Computed values

ordered In1.5Ga0.5O3 [R3] / HSE06@PBE / calculated smallest direct gap: 2.753 eV
hexagonal lanthana [P-3m1] / HSE03 / calculated bandgap: 5.12 eV; vs observed: band gap = 6.0 eV
MgCdSn2O4 [P4mm] / LDA / electron effective mass m*: 0.41 mₑ
SnGe3S4 [Cm] / PBEsol / density ρ: 4.715 g cm⁻³ / ⟨dNN⟩: 2.440 Å / lattice parameter along the a axis: 11.41 Å / b-axis length: 7.609 Å / unit-cell edge length c: 4.002 Å / ∠(a, c) of the conventional cell: 109.6 degrees
iron(III) oxide [R-3c], +1.6% biaxial strain in the (0001) plane, other dimensions held / PET-OMat-S (machine-learned potential) / E(ε) − E(0): 7.649 meV atom⁻¹ / average in-plane stress (σxx + σyy)/2 (tensile > 0): 7.023 GPa
potassium hexaiodoplatinate(IV) [Fm-3m] / r2SCAN / density ρ: 4.798 g cm⁻³ / ⟨dNN⟩: 2.978 Å / lattice parameter along the a axis: 11.27 Å / ⟨d⟩ from the K site to its 12 NNs: 3.987 Å; vs observed: density = 4.96 g/cm³ (298 K)
ordered Mg0.5Zn0.5O [P4/mmm], -3% biaxial strain in the (001) plane / PBEsol / lattice parameter along the a axis: 2.914 Å / unit-cell edge length c: 4.360 Å / density ρ: 5.459 g cm⁻³ / ⟨dNN⟩: 2.060 Å / minimum first-shell coordination distance d_min of Mg: 2.060 Å / d_max from Mg to its first coordination shell: 2.180 Å
Zr2Se3Te [Cm] / r2SCAN (remark: doubtful: the gap is so narrow that the bands may be crossed or inverted) / calculated bandgap: 0.08 eV
HfMoPb2S4 [P-6m2], +4.5% uniaxial strain along [1-100] / rev-vdW-DF2 / mean lateral strain ε_lat: -1.148 %
GePSe3 [C2/m] / rev-vdW-DF2 / ⟨d⟩ from the Ge site to its 6 NNs: 2.858 Å
Sc3Fe2Si3 [Cmcm], +2.25% shear strain between [100] and [010] / LDA / ⟨dNN⟩: 2.422 Å / minimum first-shell coordination distance d_min of Si: 2.214 Å / d_max from Si to its first coordination shell: 3.020 Å
SiGe [Pm], -1.6% uniaxial strain along [010] / PW91 (remark: doubtful: the gap is so narrow that the bands may be inverted) / electron effective mass m*: 0.39 mₑ